Crystal; Space group; Case; Method; Remark; Result
RbNaMgO2; C2/c; +3% biaxial strain in the (001) plane, other dimensions held; TM; -; "strain energy Es 10.24 meV per atom; mean in-plane stress (negative in compression) 3.305 GPa"
NbS; P-6m2; +2% biaxial strain in the (10-10) plane, other dimensions held; SevenNet-0 (machine-learned potential); -; "strain energy Es 16.56 meV per atom; mean in-plane stress (negative in compression) 7.853 GPa"
MgMnNi4Au2N2; I4/mmm; -3% biaxial strain in the (100) plane; MACE-MPA-0 (machine-learned potential); not the ground state; "strain energy Es 18.38 meV per atom; mean in-plane stress (negative in compression) -8.526 GPa"
zinc-blende CdS; F-43m; ε_[111] = -1.5%, uniaxial; r²SCAN; -; "strain energy Es 1.336 meV per atom; uniaxial stress σ (positive in tension) -0.990 GPa"
In3AlAs2Sb2; Pmm2; ε_[010] = +1%, uniaxial; PET-OMAD-S (machine-learned potential); -; "strain energy Es 0.556 meV per atom; uniaxial stress σ (positive in tension) 0.587 GPa"
Cu; -; strained +5.4% in shear between [001] and [110]; AM05; doubtful; strain energy Es 9.732 meV per atom
L12 TiPd3; Pm-3m; biaxial ε∥ = -2%, (001) plane; MEAM (force field); -; "strain energy Es 5.640 meV per atom; mean in-plane stress (negative in compression) -3.248 GPa"
Pb2SnSe2Te; P-3m1; +4.5% biaxial strain in the (10-10) plane, other dimensions held; PBEsol; -; "strain energy Es 39.30 meV per atom; mean in-plane stress (negative in compression) 4.304 GPa"
B3 BeTe; -; strained +6.75% in shear between [110] and [001]; PBEsol; -; "strain energy Es 15.83 meV per atom; shear stress 3.413 GPa"
cobalt gallium germanide (Co2GaGe); Fm-3m; biaxial ε∥ = +3%, (001) plane; MACE-MPA-0 (machine-learned potential); -; "strain energy Es 11.21 meV per atom; mean in-plane stress (negative in compression) 5.228 GPa"
rock-salt MgSe; Fm-3m; +1.5% biaxial strain in the (110) plane; r²SCAN; -; "strain energy Es 4.031 meV per atom; mean in-plane stress (negative in compression) 2.101 GPa"
Al2Se5; I4/m; -1% biaxial strain in the (001) plane; r2SCAN+D3(BJ)-ATM; -; "strain energy Es 0.808 meV per atom; mean in-plane stress (negative in compression) -0.550 GPa"
BeZnS2; R3m; +0.8% biaxial strain in the (0001) plane; MACE-MPA-0 (machine-learned potential); -; "strain energy Es 1.123 meV per atom; mean in-plane stress (negative in compression) 1.283 GPa"
ordered SnS1.5Te0.5; P-3m1; biaxial ε∥ = +1%, (0001) plane; r2SCAN+D3(BJ); -; "strain energy Es 2.098 meV per atom; mean in-plane stress (negative in compression) 1.288 GPa"
beta-ZrMo2O8; -; ε_[001] = -1.5%, uniaxial; r²SCAN; -; "strain energy Es 1.439 meV per atom; uniaxial stress σ (positive in tension) -2.355 GPa"
CN; Pnnm; biaxial ε∥ = +0.5%, (010) plane; r²SCAN; -; "strain energy Es 0.890 meV per atom; mean in-plane stress (negative in compression) 5.098 GPa"
Ca2SF2; P-3m1; strained +1.5% in shear between [0001] and [1-100]; r2SCAN+D4; -; "strain energy Es 0.628 meV per atom; shear stress 0.781 GPa"
zirconium copper arsenide (Zr2CuAs4); P-4m2; biaxial ε∥ = +1.5%, (001) plane; MACE-MPA-0 (machine-learned potential); -; "strain energy Es 4.109 meV per atom; mean in-plane stress (negative in compression) 2.270 GPa"
yttrium scandium indium nitride (Y3Sc2InN6); C2/m; uniaxial ε_[010] = +3.6%, ε⊥ = 0; r²SCAN; -; "strain energy Es 15.32 meV per atom; uniaxial stress σ (positive in tension) 9.525 GPa"
magnesium lead sulfide (Mg2PbS3); P-3m1; biaxial ε∥ = +2%, (0001) plane; PBEsol+D3(BJ); -; "strain energy Es 5.777 meV per atom; mean in-plane stress (negative in compression) 2.400 GPa"
SnGeSTe; Pm; +1% biaxial strain in the (100) plane, other dimensions held; PBEsol; -; "strain energy Es 1.584 meV per atom; mean in-plane stress (negative in compression) 0.923 GPa"
CoPt2Ni intermetallic; P2/m; biaxial ε∥ = +1.2%, (001) plane; EAM (force field); -; "strain energy Es 3.845 meV per atom; mean in-plane stress (negative in compression) 3.958 GPa"
rhombohedral Al4C3; -; strained +3.6% in shear between [0001] and [11-20]; MACE-MPA-0+D3(BJ) (machine-learned potential); -; "strain energy Es 4.264 meV per atom; shear stress 3.328 GPa"
MgCN2; P6_3/mmc; ε_[1-100] = -1.2%, uniaxial; SevenNet-l3i5 (machine-learned potential); -; "strain energy Es 0.510 meV per atom; uniaxial stress σ (positive in tension) -1.216 GPa"
Hf2N2S; P-3m1; ε_[0001] = +1.5%, uniaxial; N12; -; "strain energy Es 2.024 meV per atom; uniaxial stress σ (positive in tension) 3.473 GPa"
D022 VPt3; I4/mmm; +3% biaxial strain in the (100) plane; MACE-MPA-0 (machine-learned potential); -; "strain energy Es 23.21 meV per atom; mean in-plane stress (negative in compression) 7.578 GPa"
BaSrAgBi intermetallic; F-43m; biaxial ε∥ = +4.5%, (111) plane; AM05; -; "strain energy Es 22.83 meV per atom; mean in-plane stress (negative in compression) 2.316 GPa"
Rb2SCl6; Fm-3m; ε_[111] = +0.5%, uniaxial; r²SCAN; -; "strain energy Es 0.053 meV per atom; uniaxial stress σ (positive in tension) 0.126 GPa"
magnesium tin phosphide (MgSnP2); I-42d; uniaxial ε_[110] = +3.6%, ε⊥ = 0; r²SCAN; -; "strain energy Es 10.26 meV per atom; uniaxial stress σ (positive in tension) 3.557 GPa"
In2Ga3P4Sb; R3m; biaxial ε∥ = -1.6%, (0001) plane; PBEsol; -; "strain energy Es 5.712 meV per atom; mean in-plane stress (negative in compression) -2.451 GPa"
B7P2As3Sb2; R3m; biaxial ε∥ = +3.6%, (11-20) plane; r²SCAN; doubtful: two programs disagree under PBEsol; strain energy Es 37.24 meV per atom
O3-NaCoO2; R-3m; +2% biaxial strain in the (0001) plane, other dimensions held; r²SCAN; -; "strain energy Es 9.752 meV per atom; mean in-plane stress (negative in compression) 8.302 GPa"